Computed values

germanium-I, H interstitial defect (Hᵢ), at the measured lattice, charge +1, D3d symmetry
functional: PBEsol
mean bond length d_H–Ge from the defect H to its 2 nearest Ge atoms (64-atom host supercell, 1×1×1 k-mesh): 1.661 angstrom